First-principles data

| compound | symmetry | case | theory | remark | enthalpy of formation [eV per atom] | measured |
|---|---|---|---|---|---|---|
| LiBe2Ge2 | P4/nmm | - | DFT-LDA | - | -0.03 | - |
| rhombohedral In2Sc2YN5 | R-3m | - | MACE-MPA-0 (machine-learned potential) | - | -0.99 | - |
| rhombohedral PbGaCo4Mn2 | R-3m | - | DFT (PBE) | doubtful: it includes the strain energy of another functional's geometry | 0.03 | - |
| trigonal Al4PBi2Sb | P3m1 | - | vdW-DF-cx | doubtful: it includes the strain energy of another functional's geometry | -0.05 | - |
| orthorhombic LaCsSi4 | Pmmm | - | SCAN | doubtful: it includes the strain energy of another functional's geometry | -0.25 | - |
| Pb3CGe2 | P3m1 | - | revTPSS | doubtful: it includes the strain energy of another functional's geometry | 0.84 | - |
| orthorhombic ordered Al0.25Ga0.75N | Imm2 | - | PET-OMat-S (machine-learned potential) | doubtful: it includes the strain energy of another functional's geometry | -0.38 | - |
| tetragonal Nb2Ta2HfN5 | I4/mmm | - | PET-OMAD-S (machine-learned potential) | - | -1.32 | - |
| rhombohedral CdPbSe2 | R-3m | - | SevenNet-l3i5 (machine-learned potential) | - | -0.53 | - |
| monoclinic ZnCdMg2Te4 | Pm | - | DFT (PBE) | - | -0.66 | - |
| orthorhombic ordered Ta0.5Nb0.5P | Imm2 | ordered, space group Imm2, 33% unlike pairs | DFT (PBEsol) | - | -1.06 | - |
| alpha-beryllium dichloride | - | - | rev-vdW-DF2 | - | -1.60 | formation enthalpy = -490.8 kJ/mol (orthorhombic, 298 K) |
| tetragonal GeBi2S2Te2 | I-4m2 | - | DFT (PBE) | - | -0.08 | - |
| tetragonal Sn3Mg5Rb2 | I4/mmm | - | PET-OMAD-S (machine-learned potential) | - | -0.23 | - |
| trigonal Fe5MnSe6 | P-3m1 | - | DFT (PBE) | doubtful: it includes the strain energy of another functional's geometry | -0.01 | - |
| hexagonal nickel monosilicide (NiSi) | P63/mmc | relaxed from the NiAs structure type | BLYP | - | -0.25 | NiSi (Pnma): formation enthalpy = -20.5 kcal/mol (298 K) |